Simulation summary

intermetallic ScNiAl4 (Pmma) by r2SCAN -> Re(ε) at 633 nm -4.2, imaginary part of the relative permittivity at 633 nm 31
zirconium aluminum antimonide (Zr5AlSb3) (P6_3/mcm) by r2SCAN -> Re(ε) at 633 nm -0.60, imaginary part of the relative permittivity at 633 nm 20
Y4Bi2TeSe (P2/m) by r2SCAN+rVV10 -> Re(ε) at 633 nm 6.7, imaginary part of the relative permittivity at 633 nm 6.7
intermetallic Rh2CuZn3 (Cmmm) by r2SCAN -> Re(ε) at 633 nm -3.3, imaginary part of the relative permittivity at 633 nm 19
intermetallic MgPtAl (P-62m) by r2SCAN -> Re(ε) at 633 nm -15, imaginary part of the relative permittivity at 633 nm 22
Y4InAl3 (P4/mmm) by r2SCAN -> Re(ε) at 633 nm -2.5, imaginary part of the relative permittivity at 633 nm 30
lanthanum scandium germanide (LaScGe2) (Pnma) by r2SCAN -> Re(ε) at 633 nm 8.2, imaginary part of the relative permittivity at 633 nm 13
Ca2AgSn2 (P4/mbm) by r2SCAN -> Re(ε) at 633 nm -1.5, imaginary part of the relative permittivity at 633 nm 21
ZrPd5Al4 (P4/mmm) by r2SCAN -> Re(ε) at 633 nm -8.8, imaginary part of the relative permittivity at 633 nm 8.7
intermetallic Ta3VMo4 (P4/mmm) by r2SCAN -> Re(ε) at 633 nm -1.8, imaginary part of the relative permittivity at 633 nm 19
B2 EuCd by r2SCAN -> Re(ε) at 633 nm -1.8, imaginary part of the relative permittivity at 633 nm 9.5
intermetallic MgNi2Al2 (P4/mbm) by r2SCAN -> Re(ε) at 633 nm -3.2, imaginary part of the relative permittivity at 633 nm 25